Calculated properties

CSi₇ [P-43m], ε_biax = +1.6% in the (111) plane
functional: PW91
average DOS within approximately ±0.2 eV of the Fermi level: 0.050 states/eV per atom